{"compound": "Fe7 K1 O11", "space_group": "R-3m, #166", "method": "r2SCAN+U", "formation energy per atom [eV atom⁻¹]": -1.71}
{"compound": "As2 Cd1 Hf1", "space_group": "P-4m2, #115", "method": "r²SCAN", "shear modulus of elasticity [GPa]": 14, "Young's modulus [GPa]": 39}
{"compound": "Ce1 F6 K3", "space_group": "Fm-3m, #225", "method": "r2SCAN+U", "formation energy per atom [eV atom⁻¹]": -3.43}
{"compound": "Sc2Be2C2O", "space_group": "R-3m", "method": "r²SCAN", "ρ [g/cm³]": 3.62, "cohesion energy [eV atom⁻¹]": 6.19}